First-principles data

- monochlorogermane (GeH3Cl) (Cmc21, no. 36), at 3 GPa: HSE06+D3 lowest optical phonon at the zone centre (negative if imaginary) 61.45 cm⁻¹